rev-vdW-DF2 predicts that SiH₃Cl/NiSi₂(111) (Si termination, PF₃ precoverage 1.7 nm⁻²) (slab cell with a surface area of 1.15 nm²) has a Si-H bond length within the adsorbate of 1.49 Å and a Si-Cl bond length within the adsorbate of 2.08 Å.
rev-vdW-DF2 gives Si3H8 adsorbed on Ni/Si-terminated NiSi(111) precovered with 0.6 iPr-dad per nm² (1.54 nm² cell, iPr-dad: 1,4-diisopropyl-1,4-diazabutadiene) (remark: an adsorbed state may be short-lived) a Si-H bond length within the adsorbate of 1.50 Å and a Si-Si bond length within the adsorbate of 2.35 Å.
rev-vdW-DF2 gives SiH₄* on Mo₃Si(110) (Si-terminated) with 8.9 Cl per nm² pre-adsorbed (slab cell with a surface area of 1.35 nm²) a Si-H bond length within the adsorbate of 1.49 Å.
rev-vdW-DF2 gives SiH4 adsorbed on Si-terminated C54-TiSi2(111) precovered with 3.9 (Cp) per nm² (1.82 nm² cell) (remark: the layer has a lower arrangement that the search missed) a Si-H bond length within the adsorbate of 1.49 Å.